Calculated properties

Q: What does HSE03 give for Sr2FeO2F2 [I4/mmm] (remark: without LO-TO splitting)?
A: The highest phonon wavenumber at q = 0 (without LO–TO splitting) is 483 1/cm.

Q: What does revTPSS give for RuPd [P4/nmm]?
A: The DOS within ~0.2 eV of EF is 1.026 states/eV per atom and the average vF is 4.617 10⁵ m/s.

Task: estimate the r2SCAN meta-GGA result for strontium gold germanide (Sr2Au3Ge) [R-3m] (-0.75% equibiaxial strain in (0001)).
Answer: DOS within ~0.2 eV of EF 0.395 states/eV per atom, energy difference ΔE with respect to the unstrained lattice 0.974 meV atom⁻¹ and mean in-plane stress σ∥ (positive = tensile) -0.988 GPa

Task: estimate the DFT (PBEsol) result for Ca2Pd2In intermetallic [Immm].
Answer: speed of sound (longitudinal, polycrystalline) 4.127 km/s, transverse sound velocity vt of the polycrystalline aggregate 2.099 km/s and θD from the mean sound velocity 248.7 K

Task: estimate the DFT (PBEsol) result for silver cadmium vanadium telluride (Ag2CdVTe4) [I-42m].
Answer: c13 43.81 GPa, c33 53.43 GPa, c44 11.33 GPa, largest atomic spin magnetic moment 1.204 μB, Hill-averaged Poisson ratio 0.410 and speed of sound (longitudinal, polycrystalline) 3.178 km/s

Task: estimate the DFT (PBEsol) result for cesium rubidium potassium iodide (Cs2RbKI4) [Cmmm].
Answer: transverse sound velocity vt of the polycrystalline aggregate 1.158 km/s and θD from the mean sound velocity 103.6 K

Task: estimate the PET-MAD-S 1.6 (machine-learned potential) result for zinc lead bismuth antimonide (ZnPbBiSb) [Cc].
Answer: atomic volume 34 Å³ per atom

Q: What does r2SCAN meta-GGA give for rock-salt CdS [Fm-3m] (+1% uniaxial strain along [111])?
A: The energy difference ΔE with respect to the unstrained lattice is 0.514 meV atom⁻¹ and the applied uniaxial stress (σ > 0 for tension) is 0.969 GPa.